First-principles data

At the r²SCAN+U level, MgFeGaO4 [Imma] shows a density of 4.78 g/cm³ and an energy above competing phases of 38 meV/atom.

At the r²SCAN+rVV10 level, orthorhombic bismuth metasilicate [Cmc21] shows a density of 7.97 g/cm³, an energy above competing phases of 2 meV/atom and a cohesive energy of 5.07 eV/atom.

At the r2SCAN level, Sr2FeAl3O8 [P21] shows a density of 3.72 g/cm³, an energy above competing phases of 30 meV/atom and a cohesive energy of 5.99 eV/atom.

According to r2SCAN, Ti3PN [Cmcm] has a density of 4.98 g/cm³, an energy above competing phases of -53 meV/atom, a cohesive energy of 5.99 eV/atom and a states at Fermi level of 0.42 per eV per atom.

According to r2SCAN, Ru3Ir [P63/mmc] has a density of 15.07 g/cm³, an energy above competing phases of -11 meV/atom, a cohesive energy of 6.55 eV/atom and a states at Fermi level of 0.74 per eV per atom.

According to r2SCAN, Sc7Cl12 [R-3] has a density of 2.81 g/cm³, an energy above competing phases of 22 meV/atom and a cohesive energy of 4.38 eV/atom.

According to r²SCAN+rVV10, zirconium tritelluride [P21/m] has a density of 6.67 g/cm³, an energy above competing phases of -16 meV/atom, a cohesive energy of 4.20 eV/atom and a states at Fermi level of 0.30 per eV per atom. In the lab, it shows a density of 6970 kg/m³.

At the r2SCAN level, In2BiTe [R-3m] shows a density of 7.74 g/cm³, an energy above competing phases of 93 meV/atom and a states at Fermi level of 0.36 per eV per atom.

At the r2SCAN level, scandium pyrogermanate [P21/m] shows a density of 4.37 g/cm³, an energy above competing phases of 84 meV/atom and a cohesive energy of 5.93 eV/atom.

At the r2SCAN level, Ta7W5 [Cmmm] shows a density of 17.77 g/cm³, an energy above competing phases of 27 meV/atom, a cohesive energy of 8.03 eV/atom and a states at Fermi level of 0.80 per eV per atom.

At the r2SCAN level, Hf2(CN2)N2 [P-3m1] shows a density of 8.21 g/cm³, an energy above competing phases of -41 meV/atom and a cohesive energy of 6.94 eV/atom.

At the r²SCAN+rVV10 level, Zr5Sn4 [P63/mcm] shows a density of 7.76 g/cm³, an energy above competing phases of -41 meV/atom, a cohesive energy of 5.52 eV/atom and a states at Fermi level of 0.47 per eV per atom.

At the r2SCAN level, Bi2O2(SO4) [C2/c] shows a density of 7.68 g/cm³, an energy above competing phases of -44 meV/atom and a cohesive energy of 4.21 eV/atom.

At the rev-vdW-DF2 level, Ba2InO [Cmcm] shows a density of 5.89 g/cm³, an energy above competing phases of 86 meV/atom and a states at Fermi level of 0.41 per eV per atom.

At the r²SCAN+U level, Co2Ge3O8 [Pmn21] shows a density of 5.73 g/cm³ and an energy above competing phases of 18 meV/atom. In the lab, Co2Ge3O8 (ordered spinel, P4332) shows a density of 5.51 g/cm³ (X-ray density).

According to r2SCAN, DyNi4As2 [P42/mnm] has a density of 9.41 g/cm³, an energy above competing phases of 6 meV/atom and a states at Fermi level of 0.71 per eV per atom.

At the r2SCAN level, ordered Al2CSe0.5S0.5 [I-4] shows a density of 3.19 g/cm³, an energy above competing phases of 8 meV/atom and a cohesive energy of 5.02 eV/atom.

At the r²SCAN+rVV10 level, Ti3Mo2 [I4/mmm] shows a density of 6.94 g/cm³, an energy above competing phases of 77 meV/atom, a cohesive energy of 5.37 eV/atom and a states at Fermi level of 1.43 per eV per atom.

According to r²SCAN+rVV10, InGaAlSb3 [Imm2] has a density of 5.21 g/cm³, an energy above competing phases of 13 meV/atom and a cohesive energy of 3.17 eV/atom.

At the r2SCAN level, magnesium diselenite [Pbcn] shows a density of 4.06 g/cm³, an energy above competing phases of -31 meV/atom and a cohesive energy of 4.04 eV/atom.

At the r2SCAN level, Sc3Mg4Al [Immm] shows a density of 2.46 g/cm³, an energy above competing phases of 29 meV/atom, a cohesive energy of 2.95 eV/atom and a states at Fermi level of 0.67 per eV per atom.

At the r²SCAN+rVV10 level, KErTe2 [R-3m] shows a density of 5.60 g/cm³ and an energy above competing phases of -156 meV/atom.

At the r²SCAN+rVV10 level, Ba3TaP3O [Pnma] shows a density of 4.85 g/cm³, an energy above competing phases of -49 meV/atom and a cohesive energy of 5.27 eV/atom.

At the r2SCAN level, ditungsten boride [I4/mcm] shows a density of 17.09 g/cm³, an energy above competing phases of -13 meV/atom, a cohesive energy of 7.64 eV/atom and a states at Fermi level of 0.54 per eV per atom. Experimentally, it has a density of 17.09 g/cm³ (tetragonal, theoretical (X-ray) density).

At the r2SCAN level, LaRh3P [I4mm] shows a density of 9.18 g/cm³, an energy above competing phases of -11 meV/atom, a cohesive energy of 5.71 eV/atom and a states at Fermi level of 0.50 per eV per atom.

According to r2SCAN, ordered HgSe0.75S0.25 [Pmn21] has a density of 7.76 g/cm³, an energy above competing phases of 16 meV/atom, a cohesive energy of 1.79 eV/atom and a states at Fermi level of 0.01 per eV per atom.

At the r2SCAN level, VW2B4 [Immm] shows a density of 11.79 g/cm³, an energy above competing phases of 32 meV/atom, a cohesive energy of 7.01 eV/atom and a states at Fermi level of 0.31 per eV per atom.

According to r²SCAN+rVV10, RaIn2P2 [P63/mmc] has a density of 6.00 g/cm³, an energy above competing phases of 33 meV/atom and a cohesive energy of 3.50 eV/atom.

According to r2SCAN, Li5TaO5 [C2/m] has a density of 4.61 g/cm³, an energy above competing phases of 4 meV/atom and a cohesive energy of 5.26 eV/atom.

According to r²SCAN+rVV10, LiNbO3-type zinc metastannate has a density of 6.91 g/cm³, an energy above competing phases of 22 meV/atom and a cohesive energy of 4.56 eV/atom.

According to r2SCAN, WMo [Fd-3m] has a density of 14.73 g/cm³, an energy above competing phases of 6 meV/atom, a cohesive energy of 6.80 eV/atom and a states at Fermi level of 0.50 per eV per atom.

According to PBEsol, CrB-type vanadium monoboride has a density of 5.79 g/cm³, an energy above competing phases of -54 meV/atom and a states at Fermi level of 0.30 per eV per atom. Experimentally, it has a density of 5.6 g/cm³.